Calculations on La4PS3 (I4/mmm) with SevenNet-l3i5 (machine-learned potential) yield a formation energy of -2.1 eV per atom.
With PET-OMat-S (machine-learned potential), we obtain for a (110)-oriented ZnIr2Hf surface (Fm-3m) (film 8.8 angstroms in thickness) a surface energy of 1.9 J/m².
Calculations on InSb3STe5 (Cm) with PET-OMAD-S+D3(BJ) (machine-learned potential) yield a formation energy of -0.2 eV per atom.
Calculations on ordered Cd0.4Hg0.2Mg0.4S0.8Se0.2 (Imm2) with r²SCAN+D3(BJ) (remark: doubtful: it includes the strain energy of another functional's geometry) yield a formation energy of -1.0 eV per atom.